Computed values

When S₅Sn₄ (No. 87) is calculated with r2SCAN+rVV10, the D_calc is 4.87 g/cm³, the energy above the convex hull of competing phases is 105 meV atom⁻¹, the cohesive energy is 3.67 eV per atom and the total DOS at the Fermi energy is 0.37 per eV per atom.
When CsCu5S3 (Pmma) is calculated with r2SCAN+rVV10, the D_calc is 5.55 g/cm³, the energy above the convex hull of competing phases is 0 meV atom⁻¹ and the cohesive energy is 3.89 eV per atom.
We ran r2SCAN+rVV10 on Ca4Cd3Pb (Im-3m) and found that its D_calc is 5.30 g/cm³, its energy above the convex hull of competing phases is 10 meV atom⁻¹, its cohesive energy is 2.48 eV per atom and its total DOS at the Fermi energy is 0.30 per eV per atom.
When Y3Pd2Ag3 (Cmcm) is calculated with r2SCAN+rVV10, the D_calc is 7.82 g/cm³, the energy above the convex hull of competing phases is 37 meV atom⁻¹, the cohesive energy is 4.47 eV per atom and the total DOS at the Fermi energy is 0.52 per eV per atom.
When ThCr2Si2-type Pd₂Sb₂Sr is calculated with r2SCAN+rVV10, the D_calc is 7.71 g/cm³, the energy above the convex hull of competing phases is 15 meV atom⁻¹, the cohesive energy is 4.10 eV per atom and the total DOS at the Fermi energy is 0.35 per eV per atom.
When Sr2Ca2Bi2O (I4/mmm) is calculated with r2SCAN, the D_calc is 5.69 g/cm³, the energy above the convex hull of competing phases is -54 meV atom⁻¹ and the cohesive energy is 3.94 eV per atom.
When GeNi₅ (No. 67) is calculated with r2SCAN, the D_calc is 9.32 g/cm³, the energy above the convex hull of competing phases is 41 meV atom⁻¹, the cohesive energy is 4.65 eV per atom and the total DOS at the Fermi energy is 0.95 per eV per atom.
We ran r2SCAN+rVV10 on MgP₂Pb (No. 122) and found that its D_calc is 4.66 g/cm³, its energy above the convex hull of competing phases is 212 meV atom⁻¹ and its cohesive energy is 3.20 eV per atom.